Computed values

- (001) tetragonal LaCo4B4 surface (P42/n), 5.6 Å thin film: DFT-PBEsol vacuum work function 4.16 eV
- tetragonal MgPd5Te (P4/mmm), point defect V_{Mg}×, supercell of 28 atoms: DFT-r2SCAN density of states N(E) averaged over approximately E_F ± 0.4 eV 0.367 states/eV per atom
- trigonal NaSr2Ta3O9 (P-3m1), point defect V_{Ta}× (site 1 of 2), relative to the pure elements, supercell of 30 atoms: r2SCAN+D3(BJ) energy of formation 5.58 eV
- (10-10) trigonal In3SbTe2 surface (P-3m1), 3.7 Å thin film: DFT-r2SCAN surface energy per unit area 0.50 J m⁻²